Compound & Space group & Theory & Result \\
\hline
F–Si–NH–Si–NH2 dimers at −1% strain & - & r²SCAN ΔSCF with a full core hole & ΔBE(N 1s) -0.39 eV \\
Ba3WN4 & Pbca & HSE06 & calculated E$_{g}$ (direct) 2.92 eV \\
B1 Rh4 & Pm$\bar{3}$m, cubic & PBE & ΔH$_{f}$ 0.13 eV/atom \\
Fe1 Pr1 Si3(110) slab & I4mm, tetragonal & r2SCAN & surface energy γ 1.28 J/m2 \\
Ba1 Pb1 Te2(10$\bar{1}$4) slab & R$\bar{3}$m, rhombohedral & r²SCAN+rVV10 & surface energy γ 0.34 J/m2 \\
Ce1 H1 N3 Th1 & P3m1, trigonal & r²SCAN+rVV10 & theoretical density 8.44 g/cm³; energy above the convex hull of competing phases -2 meV/atom; E$_{coh}$ 6.03 eV/atom \\
AlN:Mg ([Mg] = 10^16 cm⁻³, growth temperature 1100 °C, anion share 1) & - & our DFT code (r²SCAN) & Fermi level position at 300 K 0.282 eV; base-10 logarithm of the equilibrium solubility in cm⁻³ 18.46; solute supersaturation Δμ -1.32 eV \\
I1 La1 S1 & Pbca, orthorhombic & HSE06 & calculated band gap E$_{g}$ 3.10 eV \\
Bi2 Eu1 Pb2 & P$\bar{3}$m1, trigonal & r²SCAN+rVV10 & ΔH$_{f}$ -0.39 eV/atom \\
Cu1 Te3 Zn2 & Cmc2$_{1}$, orthorhombic & PBE & mean atomic volume 28.1 Å³ per atom \\
diffused junction in Si (N_P = 2.6×10²⁰ cm⁻³ in a 60 nm starting layer, substrate N_B = 1×10¹⁷ cm⁻³, T$_{anneal}$ = 1150 °C, t$_{anneal}$ = 0.08 s) & - & VASP (LDA) & extent of dopant drive-in 13.3 nm; sheet resistance R$_{s}$ 93.4 Ω/sq; doping abruptness at the junction 1.31 nm/decade; active surface doping concentration 24.2 10¹⁹ cm⁻³ \\
Rb4PbU3O12 & Im-3m & r2SCAN & theoretical density 7.12 g/cm³; energy above the convex hull of competing phases -7 meV/atom; E$_{coh}$ 5.63 eV/atom \\